How well do first-principles methods describe ErAl3 (Pm-3m)?

Density. Calculations give 5.54 g/cm³ with r2SCAN meta-GGA. Experiment gives 5.498 g/cm³ (X-ray density).